DFT results

r²SCAN predicts that orthorhombic RbNiPaS₃ (space group No. 63) has an electron density of states mass of 21 m_e, an effective density of conduction states at 300 K of 2.5e+21 per cm³, a distance to the next conduction band of 0.00 eV, a hole mass of 3.0 m_e, a hole density of states mass of 7.2 m_e and an effective density of valence states at 300 K of 4.8e+20 per cm³.